Crystal & Space group & Theory & Remark & Largest normal-mode wavenumber at the simulation cell's Brillouin-zone center [1/cm] \\
\hline
tetragonal Nb3Fe2Pd & P4/mmm, No. 123 & DFT (r2SCAN) & doubtful: the cells may be in different spin or electronic states, so their differences needn't come from the stated change & 262.5 \\